According to r2SCAN+rVV10, SrGaBi (Pnma) has a mean Bader charge (Sr) of 1.39 e, a mean Bader charge (Ga) of -0.08 e and a mean Bader charge (Bi) of -1.31 e.
According to r2SCAN+rVV10, C14H8ClCrHgNO3 (P21) has a mean Bader charge (N) of -1.31 e, a mean Bader charge (H) of 0.09 e, a mean Bader charge (Cr) of 1.19 e, a mean Bader charge (Hg) of 0.72 e, a mean Bader charge (C) of 0.21 e and a mean Bader charge (O) of -1.24 e.
At the r2SCAN meta-GGA level, NbNiIrGa (I-4m2) shows a mean Bader basin volume (Nb) of 12.5 Å³, a mean Bader basin volume (Ni) of 12.1 Å³, a mean Bader basin volume (Ir) of 20.0 Å³ and a mean Bader basin volume (Ga) of 12.3 Å³.
According to r2SCAN+rVV10, C10H19Cl2N5O2 (P21) has a mean Bader charge (C) of 0.60 e, a mean Bader charge (H) of 0.24 e, a mean Bader charge (O) of -1.27 e, a mean Bader charge (N) of -1.30 e and a mean Bader charge (Cl) of -0.77 e.